| Formula | Space group | Case | Theory | Remark | Result |
|---|---|---|---|---|---|
| monoclinic ZrO$_2$ | - | (F$_{i}$ + N$_{O}$) complex, charge -1, spin 1/2, on the O site with 3 Zr at a mean 2.09 Å, about C1 symmetry, nucleus: Zr with 7 O at 2.05 to 2.29 Å, 4.4 Å from the atom with the most spin | PBEsol on HSE06 geometries | this charge is never the stable one | quadrupole coupling eQVzz/h of ⁹¹Zr -28.9 MHz; net spin on the atom (in its Voronoi cell) 0.006 electrons |
| HfZrO$_4$ | Pc, No. 7 | (Vac$_{Hf}$ + W$_{Hf}$) complex, polar orthorhombic phase, Hf and Zr in alternate (001) planes, charge -3, spin 1/2, about C1 symmetry, nucleus: Zr with 7 O at 1.94 to 2.46 Å, 3.87 Å from the atom with the most spin | r²SCAN on HSE06 geometries | not checked against measurements | quadrupole coupling eQVzz/h of ⁹¹Zr -26.9 MHz |
| β-Ga$_2$O$_3$ | - | (Zr$_{Ga}$ + Ca$_{Ga}$) complex, charge +1, spin 1/2, on the Ga site with 6 O at a mean 2.00 Å and the Ga site with 6 O at a mean 2.00 Å, about C1 symmetry, nucleus: Zr with 6 O at 1.96 to 2.18 Å, part of the defect, 5.15 Å from the atom with the most spin | HSE06 hybrid DFT | - | quadrupole coupling eQVzz/h of ⁹¹Zr 12.2 MHz; field-gradient asymmetry η 0.73; net spin on the atom (in its Voronoi cell) 0.000 electrons |
| baddeleyite-type HfO$_2$ | - | (Zr$_{Hf}$ + Ta$_{Hf}$) complex, charge -1, spin 1, about C1 symmetry, nucleus: Zr with 7 O at 2.06 to 2.29 Å, part of the defect, 3.33 Å from the atom with the most spin | PBEsol on HSE06 geometries | not checked against measurements | quadrupole coupling eQVzz/h of ⁹¹Zr -15.2 MHz |
| alpha-Al$_2$O$_3$ | R-3c, No. 167 | (Zr$_{Al}$ + Zr$_{Al}$) complex, charge -1, spin 1/2, about Ci symmetry, nucleus: Zr with 6 O at 2.07 to 2.23 Å, part of the defect and with the most spin, mean of 2 alike | HSE06 hybrid DFT | not checked against measurements; the sign means little, as η is near 1 | quadrupole coupling eQVzz/h of ⁹¹Zr 27.3 MHz; field-gradient asymmetry η 0.95 |
| hexagonal La2O3 | P-3m1 | N on O's site next to Zr on La's site, charge +1, spin 1/2, on the O site with 6 La at a mean 2.73 Å, about C1 symmetry, nucleus: Zr with 5 O at 2.05 to 2.22 Å and 1 N at 2.34 Å, part of the defect, 2.34 Å from the atom with the most spin | r²SCAN on HSE06 geometries | this charge is never the stable one | quadrupole coupling eQVzz/h of ⁹¹Zr -47.9 MHz; net spin on the atom (in its Voronoi cell) -0.015 electrons |